ordered Hf$_{1.5}$Zr$_{0.5}$TaN$_{3}$ [C2] / DFT-PBEsol (remark: doubtful: the cell and its end members may not have kept one structure) / energy of mixing ΔE$_{mix}$ (reference states: Hf$_{2}$TaN$_{3}$ and Zr$_{2}$TaN$_{3}$, both in space group Immm): -1.953 meV atom⁻¹